DFT results

- orthorhombic Na₃I₂Cl in Immm: r2SCAN+rVV10 hole effective mass along the a axis 0.43 m_e, hole eff. mass (b direction) 2.9 m_e, hole effective mass along c 20 m_e
- tetragonal CdAu₂O₄ in I4₁/a: r2SCAN ab-plane hole mass 2.2 m_e, hole effective mass along c 1.8 m_e
- orthorhombic NaLi₂PO₄ in Pnma: r2SCAN hole effective mass along the a axis 4.5 m_e, hole eff. mass (b direction) 5.0 m_e, hole effective mass along c 11 m_e
- monoclinic Cs₃VCl₆ in P2₁/c: r2SCAN+U+rVV10 effective mass of holes at 8° to the a-axis 16 m_e, hole eff. mass (b direction) 41 m_e
- monoclinic C₅H₉Br₄FeN₂ in P2₁: r2SCAN+rVV10 hole effective mass along c 1.9 m_e
- Fr2YbBr4 in I4/mmm: r2SCAN+rVV10 ab-plane hole mass 47 m_e
- orthorhombic Cs₂RbRhO₂ in Pnnm: r2SCAN+rVV10 hole effective mass along c 1.1 m_e, hole effective mass along the a axis 14 m_e, hole eff. mass (b direction) 19 m_e
- triclinic C₆H₁₆N₂O₁₀Te₂V₂ in P1̄: r2SCAN+rVV10 effective mass of holes at an angle of 4° to [110] 1.4 m_e, effective mass of holes at an angle of 10° to [11̄0] 2.7 m_e, mh at 10° to the (001) plane normal 15 m_e